At the r²SCAN+rVV10 level, the 180° ferroelectric domain wall parallel to (100) in the polar orthorhombic (Pca2_1) phase of HfO2 (with the tetragonal pattern kept and the polar layers in register) (remark: not checked against measurements) shows a computed energy band gap (of a single domain, on the supercell's k-mesh) of 4.98 eV, a computed energy band gap (with the walls, on the supercell's k-mesh) of 4.82 eV, a valence-band edge shift with respect to the single domain of 0.06 eV and a conduction band edge relative to a single domain's of -0.10 eV.
According to HSE06 on r²SCAN+rVV10 geometries, wurtzite-structure GaN with 8.33% of its cation sites occupied by Gd ((0001) thin film, +1% epitaxial strain, one Ga44Gd4N48 SQS supercell, lowest unconstrained path found for ferroelectric switching of 48 f.u.) (remark: 4f levels left out) has a computed energy band gap (at the transition state) of 2.82 eV.